DFT results

A two-dimensional crystal of Cr2O2BrCl was studied in revPBE, where its highest spin moment of any atom equals 2.401 μ_B.

Zr2CoNaF11 in C2/m was studied in WC, where its highest spin moment of any atom equals 2.693 μ_B.

VO in R-3m was studied in DFT (PBE), where its highest spin moment of any atom equals 1.807 μ_B.

Within r2SCAN+rVV10, a two-dimensional crystal of CrVP2Se8 in C2 (2 layers thick) is found to have a highest spin moment of any atom of 2.912 μ_B.

Within LDA+U, a two-dimensional crystal of GeCrTe3 in R-3 (2 layers thick) is found to have a highest spin moment of any atom of 3.408 μ_B.

Within DFT (PBEsol), neutral antimony on the iodine site (SbI) in Ba2SbI in P3m1 (supercell size: 36 atoms) (remark: doubtful) is found to have a highest spin moment of any atom of 0.383 μ_B.

Within DFT (PBE), SnNbTi2Sr4O12 in I4/mmm is found to have a highest spin moment of any atom of 0.181 μ_B and a ΔH_mix relative to Sr2TiSnO6 (P4/mmm) and Sr2TiNbO6 (P4/mmm) of 14.09 meV/atom.

A two-dimensional crystal of FePS3 in C2/m (1-layer-thick film) was studied in rev-vdW-DF2, where its highest spin moment of any atom equals 3.217 μ_B.

A zinc-for-gallium substitution (ZnGa) in Al2GaInO6 in R3 (substituted fraction x = 1/4) was studied in DFT (PBE), where its highest spin moment of any atom equals 0.083 μ_B.

Within DFT (PBE), the (110) AlCo3Fe2 surface in P4/mmm (4.0 Å slab) is found to have a highest spin moment of any atom of 2.775 μ_B.

the (100) VTiO4 surface in Pmn2_1 (7.3 Å slab) was studied in r2SCAN meta-GGA, where its highest spin moment of any atom equals 0.623 μ_B.

Within DFT (PBEsol), a nitrogen-for-oxygen substitution (NO) (next to 1 Hf and 2 Ti) in HfGeZrTiO8 in Pm (6.25% N doping) (remark: doubtful) is found to have a highest spin moment of any atom of 0.263 μ_B.